r²SCAN+rVV10 predicts that B8 MgTe has a magnetic moment per atom of 0.00 Bohr magnetons per atom.

r²SCAN+rVV10 predicts that monoclinic Ca4Au5Ge3 (#8) has a magnetic moment per atom of 0.00 Bohr magnetons per atom.

DFT (r2SCAN) predicts that K3SmO3 (Imma) (remark: 4f moments left out) has a magnetic moment per atom of 0.00 Bohr magnetons per atom.

r²SCAN+rVV10 gives trigonal BiSc3Te2 (#164) a magnetic moment per atom of 0.00 Bohr magnetons per atom.

DFT (r2SCAN) gives tetragonal In2CS (#122) a magnetic moment per atom of 0.00 Bohr magnetons per atom.

DFT (r2SCAN) gives orthorhombic perovskite ScCrO3 a magnetic moment per atom of 0.00 Bohr magnetons per atom.

r²SCAN+rVV10 gives orthorhombic Er5Co2Te2 (#63) (remark: 4f moments left out; the magnetic order is undecided) a magnetic moment per atom of 0.01 Bohr magnetons per atom.

DFT (r2SCAN) predicts that orthorhombic BaSi2 has a magnetic moment per atom of 0.00 Bohr magnetons per atom.

r²SCAN+rVV10 predicts that cubic Ho4GaSe3 (#221) (remark: 4f moments left out) has a magnetic moment per atom of 0.00 Bohr magnetons per atom.

hybrid DFT (HSE06) predicts that hexagonal Mg2Ge3O8 (#186) has a magnetic moment per atom of 0.00 Bohr magnetons per atom.

DFT (r2SCAN) gives pyrochlore La2Hf2O7 (Fd-3m) a magnetic moment per atom of 0.00 Bohr magnetons per atom.

DFT (r2SCAN) gives Y3InSe6 (R3) a magnetic moment per atom of 0.00 Bohr magnetons per atom.

rev-vdW-DF2 predicts that KSbP2Se6 (P21) has a magnetic moment per atom of 0.00 Bohr magnetons per atom.

r²SCAN+rVV10 gives orthorhombic Zr3IrN (#63) a magnetic moment per atom of 0.00 Bohr magnetons per atom.

r²SCANh predicts that hexagonal Ba4Ta2O9 (#174) has a magnetic moment per atom of 0.00 Bohr magnetons per atom.

DFT (r2SCAN) predicts that cubic YPb3 (#221) has a magnetic moment per atom of 0.00 Bohr magnetons per atom.

hybrid DFT (HSE06) predicts that AgAl3As2Se2 (P-4m2) has a magnetic moment per atom of 0.00 Bohr magnetons per atom.

DFT (r2SCAN) gives tetragonal Y4PtAg3 (#123) a magnetic moment per atom of 0.00 Bohr magnetons per atom.

DFT-PBEsol gives Au2TiIn (Fm-3m) a magnetic moment per atom of 0.00 Bohr magnetons per atom.

DFT (r2SCAN) predicts that Zr2CuGeSi3 (Cmcm) has a magnetic moment per atom of 0.00 Bohr magnetons per atom.

DFT (r2SCAN) predicts that trigonal Pd4Cu3Al2 (#164) has a magnetic moment per atom of 0.00 Bohr magnetons per atom.

HSE06+D3 predicts that orthorhombic As2Se3 (#62) has a magnetic moment per atom of 0.00 Bohr magnetons per atom.

r²SCAN+rVV10 predicts that HfNbSn (I4/mmm) has a magnetic moment per atom of 0.00 Bohr magnetons per atom.

r²SCAN+U gives double perovskite Sm2MgTiO6 (remark: 4f moments left out) a magnetic moment per atom of 0.00 Bohr magnetons per atom.

B3LYP predicts that tetragonal NaAlSe2 (#140) has a magnetic moment per atom of 0.00 Bohr magnetons per atom.

DFT (r2SCAN) predicts that Ag2MnSiSe4 (Pc) has a magnetic moment per atom of 0.00 Bohr magnetons per atom.

r²SCAN+rVV10 predicts that trigonal ZnGeTeO6 (#149) has a magnetic moment per atom of 0.00 Bohr magnetons per atom.

HSEsol gives antifluorite Rb2Te a magnetic moment per atom of 0.00 Bohr magnetons per atom.

DFT (r2SCAN) gives LaPtCuSn2 (P21/m) a magnetic moment per atom of 0.00 Bohr magnetons per atom.

DFT (r2SCAN) predicts that monoclinic HfNi3Ge2 (#12) (remark: the magnetic order is undecided) has a magnetic moment per atom of 0.00 Bohr magnetons per atom.

DFT (r2SCAN) predicts that rhombohedral Ti4V3 (#166) has a magnetic moment per atom of 0.00 Bohr magnetons per atom.

DFT (r2SCAN) predicts that monoclinic Sc3AsTe2 (#15) has a magnetic moment per atom of 0.00 Bohr magnetons per atom.